Ga4ScTi2(101) slab (space group I4/mmm, no. 139), 16.6 Å thick film; r²SCAN+SOC; density of states within about 0.2 eV of the Fermi energy: 0.822 states/eV per atom
Au2Ca2PSb (space group P3m1, no. 156), neutral Vac(Ca) center (site 1 of 2), 24-atom cell, chemical potentials of the pure elements; SCAN+rVV10 (remark: doubtful: it includes the strain energy of another functional's geometry); defect formation energy: 3.8 eV